Within hybrid DFT (HSE06), Ir2O7Si2 (C2/m, No. 12) is found to have a calculated smallest direct gap of 3.09 eV and a calculated E_gap with SO coupling of 2.97 eV.
the (001) C16N32SnZn15 surface (C2, No. 5) was studied in DFT (r2SCAN), where its E_surf equals 0.64 J/m^2.
Within DFT (r2SCAN), the (-111) F12H12KN3Sn4 surface (P1, No. 1) (remark: perhaps lowered by a distortion) is found to have an E_surf of 0.14 J/m^2.
Within DFT (r2SCAN), LiTiZn2 (Fm-3m, No. 225) is found to have a mass per unit volume of 5.29 g cm⁻³, an energy above the lowest-energy combination of other phases of 117 meV atom⁻¹, an atomisation energy per atom of 2.42 eV atom⁻¹ and a density of states at the Fermi level of 0.43 per eV per atom.